Computed values

(102) RuSi4P4 surface (P1, #1); r2SCAN+rVV10 (remark: may be polar); specific surface energy 1.68 J/m2
(011) Co3In2Ge2 surface (Immm, #71); r²SCAN; specific surface energy 0.93 J/m2
Al2CS (I-42d), (102) surface; r²SCAN; specific surface energy 1.66 J/m2
(111) LiBi2Cl7 surface (P-1, #2); r2SCAN+rVV10; specific surface energy 0.18 J/m2
K6Si2OS6 (P21/c), (010) surface; r²SCAN; specific surface energy 0.26 J/m2
(110) Ti8AlC4 surface (I4/m, #87); r²SCAN; specific surface energy 2.30 J/m2
(312) Fe13Co2 surface (C2/m, #12); r²SCAN; specific surface energy 2.57 J/m2
(01-15) Pb3CdSe4 surface (R-3m, #166); r2SCAN+rVV10; specific surface energy 0.45 J/m2
(100) defect chalcopyrite HgGa2Se4 surface; r2SCAN+rVV10; specific surface energy 0.55 J/m2
(331) half-Heusler ZrRhSb surface; r²SCAN (remark: may be polar); specific surface energy 1.88 J/m2
(10-17) TlInSe2 surface (R-3m, #166); r2SCAN+rVV10; specific surface energy 0.38 J/m2
(11-21) AlIr2O6 surface (P321, #150); r²SCAN; specific surface energy 1.78 J/m2